DFT results

MACE-MPA-0 (machine-learned potential) run on GeS2 in I-42d, under biaxial strain of +1.2% in the (110) plane finished: strain energy = 0.919 meV atom⁻¹, mean in-plane stress σ∥ (positive = tensile) = 0.488 GPa
PBEsol run on BeCdSeTe in Pmm2, +1.5% uniaxial strain along [001] finished: strain energy = 0.880 meV atom⁻¹, uniaxial normal stress (compression negative) = 0.782 GPa
LDA run on AlInP2 in P-4m2, under biaxial strain of +1.5% in the (110) plane finished: strain energy = 3.176 meV atom⁻¹, mean in-plane stress σ∥ (positive = tensile) = 1.586 GPa
PBEsol run on scheelite WCaO4, +2% uniaxial strain parallel to [001] finished: strain energy = 1.650 meV atom⁻¹, uniaxial normal stress (compression negative) = 2.037 GPa
rev-vdW-DF2 run on 4H-SnS2, uniaxial strain ∥ [11-20]: -3.6%, transverse dimensions constant finished: strain energy = 12.78 meV atom⁻¹, uniaxial normal stress (compression negative) = -4.973 GPa
r2SCAN run on TiAl2MgO6 in R3, -2.4% uniaxial strain parallel to [0001] finished: strain energy = 5.457 meV atom⁻¹, uniaxial normal stress (compression negative) = -7.819 GPa
r2SCAN run on Ga2Se2Te in I41md, -1% uniaxial strain parallel to [001] finished: strain energy = 0.377 meV atom⁻¹, uniaxial normal stress (compression negative) = -0.414 GPa
PET-OMAD-S (machine-learned potential) run on ZnRuTi2 in P4/mmm, +1% uniaxial strain parallel to [001] finished: strain energy = 0.596 meV atom⁻¹, uniaxial normal stress (compression negative) = 1.310 GPa
PET-MAD-S 1.6 (machine-learned potential) run on GaAl4N2As3 in R3m, -0.75% biaxial strain in the (0001) plane finished: strain energy = 1.064 meV atom⁻¹, mean in-plane stress σ∥ (positive = tensile) = -1.333 GPa
AM05 run on AgSr2LiO4 in P4/mmm, uniaxial strain ∥ [001]: +3%, transverse dimensions constant finished: strain energy = 6.243 meV atom⁻¹, uniaxial normal stress (compression negative) = 4.668 GPa
PET-OMat-S (machine-learned potential) run on NbP2 in C2/m, uniaxial strain ∥ [010]: +3.6%, transverse dimensions constant finished: strain energy = 13.65 meV atom⁻¹, uniaxial normal stress (compression negative) = 6.975 GPa
N12 run on Cd4S3Te in Cm, -1.5% uniaxial strain parallel to [100] finished: strain energy = 1.100 meV atom⁻¹, uniaxial normal stress (compression negative) = -0.730 GPa
SevenNet-l3i5 (machine-learned potential) run on CdAuNiSr in R3m, under biaxial strain of +1.5% in the (11-20) plane finished: strain energy = 2.324 meV atom⁻¹, mean in-plane stress σ∥ (positive = tensile) = 1.015 GPa
r²SCAN+D4 run on Rb4HClBr2 in P2/m, uniaxial strain ∥ [001]: -3%, transverse dimensions constant finished: strain energy = 2.541 meV atom⁻¹, uniaxial normal stress (compression negative) = -0.765 GPa
r2SCAN run on In2ZnSe4 in P-42m, ε_biax = +2% in the (001) plane, all other strains zero finished: strain energy = 5.807 meV atom⁻¹, mean in-plane stress σ∥ (positive = tensile) = 1.630 GPa
PET-OMAD-S (machine-learned potential) run on SnK2Se3 in P-1, ε_biax = -1.5% in the (001) plane, all other strains zero finished: strain energy = 1.620 meV atom⁻¹, mean in-plane stress σ∥ (positive = tensile) = -0.554 GPa
r2SCAN run on SiC in Imm2, under biaxial strain of +1.5% in the (010) plane finished: strain energy = 7.330 meV atom⁻¹, mean in-plane stress σ∥ (positive = tensile) = 7.088 GPa
r2SCAN run on β-BeO, ε_biax = +2.4% in the (001) plane, all other strains zero finished: strain energy = 11.21 meV atom⁻¹, mean in-plane stress σ∥ (positive = tensile) = 10.61 GPa
r2SCAN run on B6Sb5P in P31m, shear strain of +3% between the [11-20] and [0001] directions finished: strain energy = 3.997 meV atom⁻¹, shearing stress = 2.537 GPa
MACE-MPA-0 (machine-learned potential) run on PdBaSiGe2 in I4mm, under biaxial strain of +1% in the (100) plane finished: strain energy = 1.554 meV atom⁻¹, mean in-plane stress σ∥ (positive = tensile) = 1.133 GPa
r²SCAN+rVV10 run on Ti2HfTe6 in P-31m, ε_biax = -3% in the (0001) plane, all other strains zero (remark: doubtful) finished: strain energy = 17.39 meV atom⁻¹
r²SCAN+D4+SOC run on Al2BaSe2Te2 in Cccm, +2% uniaxial strain parallel to [100] finished: strain energy = 2.649 meV atom⁻¹, uniaxial normal stress (compression negative) = 1.316 GPa
LDA run on SnGe5N8 in F-43m, -1.6% biaxial strain in the (001) plane finished: strain energy = 6.181 meV atom⁻¹, mean in-plane stress σ∥ (positive = tensile) = -6.222 GPa
PET-OMat-S+D3(BJ) (machine-learned potential) run on CuAu-I ordered GaInAs2 in P-4m2, +1% uniaxial strain parallel to [001] finished: strain energy = 0.440 meV atom⁻¹, uniaxial normal stress (compression negative) = 0.563 GPa
PBEsol run on GaAl3Sb3As in Pmm2, +1.5% biaxial strain in the (100) plane finished: strain energy = 4.480 meV atom⁻¹, mean in-plane stress σ∥ (positive = tensile) = 1.723 GPa
AM05 run on SnGe in P3m1, under biaxial strain of +1.5% in the (11-20) plane finished: strain energy = 4.300 meV atom⁻¹, mean in-plane stress σ∥ (positive = tensile) = 1.608 GPa
SevenNet-0 (machine-learned potential) run on CdZn2In2O6 in R3m, -3% biaxial strain in the (11-20) plane finished: strain energy = 11.88 meV atom⁻¹, mean in-plane stress σ∥ (positive = tensile) = -4.405 GPa
rVV10 run on InScS3 in P21/m, +0.75% uniaxial strain parallel to [010] finished: strain energy = 0.328 meV atom⁻¹, uniaxial normal stress (compression negative) = 0.559 GPa
PBEsol run on WZn3N4 in I-42m, under biaxial strain of -3% in the (100) plane finished: strain energy = 14.79 meV atom⁻¹, mean in-plane stress σ∥ (positive = tensile) = -6.136 GPa
PET-OMAD-S (machine-learned potential) run on CdZn4S3Te2 in R3m, -1.5% biaxial strain in the (11-20) plane finished: strain energy = 3.392 meV atom⁻¹, mean in-plane stress σ∥ (positive = tensile) = -1.530 GPa
PET-MAD-S 1.6 (machine-learned potential) run on rock-salt SnTe in Fm-3m, +3% uniaxial strain parallel to [110] finished: strain energy = 3.333 meV atom⁻¹, uniaxial normal stress (compression negative) = 1.100 GPa
PET-OMAD-S+D3(BJ) (machine-learned potential) run on 2H-WSe2, shear strain of +2.4% between the [11-20] and [1-100] directions finished: strain energy = 2.692 meV atom⁻¹, shearing stress = 1.909 GPa